formula	case	functional	remark	result
otherwise H-passivated Si(001)-2×1 surface with rebonded SB steps	reaction AsH3(g) → AsH2* + H* (dissociative adsorption) at two neighbouring rebonded atoms at a step's foot (bare Si and bare Si), 4.73 nm² cell	r2SCAN+rVV10	this method missed its lab check on barriers; no saddle was found; the barrier from the intact adsorbed state is unknown	E_act, measured from the start of the reaction coordinate 0.00 eV
non-crystalline SiO2 with 4.1 surface OH groups per square nanometer	reaction O-H* + CoCp2 → O-Co(C5H5)* + CpH (CoCp2 = bis(cyclopentadienyl)cobalt), 1.45 nm² cell	rev-vdW-DF2//r2SCAN+rVV10	r2SCAN+rVV10 missed its lab check on barriers; a spin crossing wasn't calculated; one patch of a glass that a learned potential made; other bonds change too; the slab has a lower form	Ea from the adsorbed state 0.77 eV; transition-state energy relative to the separated reactants -0.05 eV
non-crystalline Al2O3 with 7.2 surface OH groups per square nanometer	reaction O-H* + SiH4 → O-SiH3* + H2, 1.11 nm² cell	r2SCAN+rVV10	this method missed its lab check on barriers; a higher saddle may lie on the way; an unconfirmed saddle; includes a surface proton's move; one patch of a glass that a learned potential made; other bonds change too; the slab has a lower form	Ea from the adsorbed state 0.80 eV
H-terminated Si(001)-(2×1) except at the reaction site	reaction GeH3* → GeH* + H2(g) (elimination from an adsorbed fragment; the group's H leaves with one of its own H atoms) at the two atoms of one dimer (Ge-GeH3 and Ge-H), 2.36 nm² cell	HSE06-D3(BJ)//r2SCAN+rVV10	not checked against measurements; a lower path may exist	Ea 1.92 eV; reverse barrier height with respect to the products in their adsorbed state 0.58 eV
clean (-111) facet of monoclinic HfO2	reaction HfCl4 → HfCl3* + Cl* (dissociative adsorption), 1.31 nm² cell	r2SCAN+rVV10	this method missed its lab check on barriers; a lower path may exist	activation barrier from the adsorbed state 0.81 eV; transition-state energy relative to the separated reactants -2.67 eV; reverse activation barrier Ea(rev) 0.45 eV
amorphous WO3 with 4.1 × 10¹⁴ OH/cm² (model of W native oxide)	reaction OH* + BuPO3H2 → O2P(OH)Bu* + H2O (BuPO3H2 = butylphosphonic acid), 1.46 nm² cell	optB88-vdW//r2SCAN+rVV10	r2SCAN+rVV10 missed its lab check on barriers; from a constrained structure, not a true saddle; one patch of a glass that a learned potential made	Ea from the adsorbed state 1.08 eV; transition-state energy relative to the separated reactants -0.66 eV
β-Si3N4 (0001) surface with NH2 and NH densities of 6.0 and 6.0 nm⁻², respectively	reaction Hf-N-H* + SiH2Cl2 → Hf-N-SiH2Cl* + HCl (next cycle's ligand exchange; following N-H* + HfCl4 → N-HfCl3* + HCl and then N-HfCl3* + NH3 → N-HfCl2(NH2)* + HCl and then N-HfCl2(NH2)* + NH3 → N-HfCl(NH2)2* + HCl and then N-HfCl(NH2)2* + NH3 → N-Hf(NH2)3* + HCl; the grafted Hf is bonded to one N and two NH2 of the surface), 1.50 nm² cell	ωB97M-V//r2SCAN+rVV10	r2SCAN+rVV10 missed its lab check on barriers; a barrierless path may exist; other bonds change too; the saddle covers only part of the step	activation barrier from the adsorbed state 0.78 eV; transition-state energy relative to the separated reactants -1.04 eV; reverse barrier height with respect to the products in their adsorbed state 0.12 eV; overall barrier height, largest energy difference between any state and a later, higher one, counting desorption 1.56 eV
bare Co(0001)	reaction MoO2Br2 → MoOBr2* + O*, 0.84 nm² cell	optB88-vdW//r2SCAN+rVV10	r2SCAN+rVV10 missed its lab check on barriers; from a constrained structure, not a true saddle; the adsorbed molecule has a nearly broken bond	Ea from the adsorbed state 0.59 eV
clean TiN(100)	reaction [C2H3O2]* + MoOCl4 → Cl* + [C2H3O2]MoOCl3* at a full inhibitor layer of acetic acid (bound by AcOH → C2H3O2* + ½ H2; 5.6 per nm²), 1.78 nm² cell	r2SCAN+rVV10	not checked against measurements; an unconfirmed saddle; the adsorbed precursor is ionized, so this holds only at about one per cell	Ea from the adsorbed state 2.20 eV
AlN(0001), with NH2 on three in four of the top Al atoms and NH3 on the rest	reaction N-H* + HfCp2Me2 → N-Hf(C5H5)2Me* + CH4 (HfCp2Me2 = bis(cyclopentadienyl)dimethylhafnium), 1.00 nm² cell	HSE06-D3(BJ)//r2SCAN+rVV10	r2SCAN+rVV10 missed its lab check on barriers; a higher saddle may lie on the way; an approximate top, which may be no true saddle; the polar slab has an unscreened field; the saddle may be that of another motion	Ea from the adsorbed state 2.41 eV; transition-state energy relative to the separated reactants 1.67 eV
bare W(110) surface	reaction H2 → H* + H*, 1.13 nm² cell	rev-vdW-DF2//r2SCAN+rVV10	r2SCAN+rVV10 missed its lab check on barriers; the adsorbed molecule has a nearly broken bond	Ea from the adsorbed state 0.04 eV
pristine NiSi(010) in the Pnma setting, where b is the smallest lattice parameter	reaction MoOCl4 → MoOCl3* + Cl*, 1.13 nm² cell	RPBE//r2SCAN+rVV10	r2SCAN+rVV10 missed its lab check on barriers; a structure isn't fully relaxed; the path was followed in a higher electronic state; the slab has a lower form	Ea from the adsorbed state 0.12 eV; transition-state energy relative to the separated reactants -2.06 eV
bare Rh(111) surface	reaction aniline → NHPh* + H* (by N-H scission), 0.99 nm² cell	optB88-vdW//r2SCAN+rVV10	r2SCAN+rVV10 missed its lab check on barriers; its electronic state is in doubt; r2SCAN+rVV10's magnetism here may be an artefact	Ea from the adsorbed state 1.11 eV; transition-state energy relative to the separated reactants -1.51 eV